DFT results

Compound	Symmetry	System	Method	Remark	Result
ZB gallium arsenide	-	Va_As-Zn_Ga	HSE06	v_As can rearrange into a lower defect	pair binding energy (energy released on pairing) for p-type limit, EF = Ev 1.22 eV; pair binding energy (energy released on pairing) for EF = Ev + Eg/2 0.75 eV; pair binding energy (energy released on pairing) for neutral defects 1.70 eV
cubic zinc telluride	F-43m	P_Te-Al_Zn	HSE06	-	pair binding energy (energy released on pairing) for p-type limit, EF = Ev 0.61 eV; pair binding energy (energy released on pairing) for EF = Ev + Eg/2 0.61 eV; pair binding energy (energy released on pairing) for n-type limit, EF = Ec 0.61 eV; pair binding energy (energy released on pairing) for neutral defects 2.85 eV
tetragonal CoPd8	I4/mmm	(1 0 0)-oriented surface, terminated by a half-occupied layer of CoPd2 over 3 Pd	r2SCAN	-	E_surf 1.85 J/m2
monoclinic gallium oxide	-	Va_O-C_O	HSE06	C_O–v_O(+6) may not be converged; the host may rearrange around C_O–v_O(+6)	total magnetic moment in charge state +6 0 μB
perovskite lanthanum titanium trioxide	Pnma	neutral Va_La center, La-rich	r²SCAN+U	-	change in total magnetization 1 μB
SrGa2Al2O7	C2/c	random alloy	r2SCAN	-	formation energy -2.81 eV per atom
orthorhombic dicalcium germanide	-	Ca_i center, under the most favorable growth conditions for the defect	r²SCAN with HSE06 band edges	further charges may be stable	defect formation energy with EF halfway between the VBM and CBM 2.38 eV
Ba3Al2F12	Pnnm	O on F's site, site 4f at 0 0.5 0.37	r²SCAN with HSE06 band edges	-	ZPL energy for electron capture by the 0 charge state 6.07 eV; E_rel (e⁻ capture at q = 0) 2.03 eV; avg. phonon energy (e⁻ capture at q = 0) 63 meV; Huang–Rhys factor (lower bound) for electron capture in the 0 charge state 32.3; classical barrier for nonradiative electron capture in the 0 charge state 2.01 eV; peak photon energy emitted if electron capture by the 0 charge state is radiative 4.04 eV